Computed values

In5Bi2Te (space group I4/mcm), (112) surface by r2SCAN+rVV10 → work function 4.20 eV
NaNi4H8 (space group I-4m2), (110) surface, no spin by r2SCAN → work function 4.58 eV
(111)-oriented La3ZnO surface (space group Pm-3m) by r2SCAN+rVV10 → work function 3.20 eV
ZrBi (space group Cmcm), (041) surface by r2SCAN+rVV10 → work function 4.17 eV